First-principles data

According to r2SCAN meta-GGA, phosphorus incorporated on the sulfur sublattice (next to 1 Hf and 2 Zr) in a sheet of HfZrTaS6 (1-in-18 replacement) has a lattice parameter a of 3.568 Å, a b of 18.66 Å, a distance between the outermost atomic planes of 3.042 Å, a mean distance between the dopant and its 3 nearest neighbours of 2.515 Å and a per-atom area change ΔA/A0 of 0.828 %.
At the r2SCAN meta-GGA level, monoclinic LuLi3Ag2 [C2/m] (remark: doubtful) shows a lattice parameter a of 10.34 Å, a b of 3.422 Å and an average distance d_avg from Ag to the 12 nearest atoms of 2.984 Å.
According to r2SCAN meta-GGA, iridium incorporated on the rhodium sublattice in rhombohedral SrRhZnIn [R3m] (1-in-8 replacement) has a lattice parameter a of 4.403 Å, a unit-cell edge length c of 17.38 Å, a mean distance between the dopant and its 6 nearest neighbours of 2.661 Å and a volume change per atom of -0.025 %.
According to r2SCAN meta-GGA, vanadium incorporated on the titanium sublattice in tetragonal ScTiSi [P4/nmm] (1-in-8 replacement) has a lattice parameter a of 3.875 Å, a unit-cell edge length c of 7.193 Å, a mean distance between the dopant and its 8 nearest neighbours of 2.667 Å and a volume change per atom of -1.034 %.